Computed values

We ran DFT-PBEsol on BaSrTaNbO6 (space group F-43m) and found that its density of electronic states g(E) within roughly 0.4 eV on either side of the Fermi level is 0.249 states/eV per atom, its maximum phonon frequency at Γ (simulation cell) is 756.0 cm⁻¹, its Voigt–Reuss–Hill shear modulus is 94.33 GPa, its polycrystalline Young's modulus (Hill) is 242.5 GPa, its Poisson's ratio (Hill) is 0.286 and its aggregate compressional wave velocity VP is 6.526 km s⁻¹.

When a substitutional Mn impurity at the Mg site (MnMg) in tetragonal La2 Mg1 N2 (space group I4/mmm) (1-in-5 replacement) is calculated with rMS-RPBEl, the density of electronic states g(E) within roughly 0.4 eV on either side of the Fermi level is 0.351 states/eV per atom, the spin polarisation in the vicinity of the Fermi level is -6.52 %, the total magnetic moment per cell is 3.409 μ_B and the maximum spin magnetic moment on a single atom is 3.554 μ_B.